Calculated properties

When the Ta-Au compound Ta4Au [Fmmm, No. 69] ((010)-plane biaxial strain: -1%) is calculated with r2SCAN (remark: without LO-TO splitting), the top zone-centre optical mode is 170 1/cm.

We ran r2SCAN on the francium lutetium selenide FrLuSe2 [R-3m, No. 166] ((10-10)-plane biaxial strain: +0.8%) (remark: without LO-TO splitting) and found that its top zone-centre optical mode is 168 1/cm.

When BaSrCrTaO6 [F-43m] (at 8 GPa) is calculated with HSE12 (remark: not the ground state; without LO-TO splitting), the top zone-centre optical mode is 908 1/cm.

When ε-Cu3Sn [Pmmn] (-0.8% biaxial strain in the (001) plane) is calculated with SevenNet-l3i5 (machine-learned potential) (remark: without LO-TO splitting), the top zone-centre optical mode is 216 1/cm.

We ran EAM (force field) on the Co-Ni-Cu-Al compound CoNiCuAl2 [P3m1, No. 156] (applied [0001]–[1-100] shear of +3%) (remark: without LO-TO splitting) and found that its top zone-centre optical mode is 333 1/cm.

When ZnMgSSe [P-4m2, No. 115] is calculated with N12 (remark: without LO-TO splitting), the top zone-centre optical mode is 375 1/cm.

We ran PET-OMat-S (machine-learned potential) on the Mg-Cu-Zn compound MgCu4Zn [F-43m, No. 216] (remark: without LO-TO splitting) and found that its top zone-centre optical mode is 332 1/cm.

We ran SOGGA on KNa2Au3SbAs [R3m] (remark: without LO-TO splitting) and found that its top zone-centre optical mode is 228 1/cm.

We ran r2SCAN on SnSi3 [Imm2] (-1.6% uniaxial strain along [001]) (remark: without LO-TO splitting) and found that its top zone-centre optical mode is 472 1/cm.

When the platinum antimonide Pt4Sb [I4/m, No. 87] is calculated with PBEsol (remark: without LO-TO splitting), the top zone-centre optical mode is 156 1/cm.

When the calcium tin fluoride Ca2SnF8 [C2/m, No. 12] (using the Sr2SnF8 cell parameters) is calculated with HSE06 (remark: without LO-TO splitting), the top zone-centre optical mode is 561 1/cm.

We ran r2SCAN+D3(BJ)-ATM on the francium lanthanum indium iodide Fr2LaInI6 [Fm-3m, No. 225] (remark: without LO-TO splitting) and found that its top zone-centre optical mode is 136 1/cm.

When Li2AuBr [Fm-3m] is calculated with r2SCAN (remark: without LO-TO splitting), the top zone-centre optical mode is 210 1/cm.

When YPd [Cmcm] (-1.2% uniaxial strain along [010]) is calculated with r2SCAN (remark: without LO-TO splitting), the top zone-centre optical mode is 174 1/cm.

When the iron tin germanide Fe6SnGe [P4/mmm, No. 123] is calculated with PBEsol (remark: without LO-TO splitting), the top zone-centre optical mode is 277 1/cm.

We ran r2SCAN+D3(BJ) on TiZrPt2S4Se4 [C2/m, No. 12] (using the Hf2ZrTiS4Se4 cell parameters) (remark: without LO-TO splitting) and found that its top zone-centre optical mode is 312 1/cm.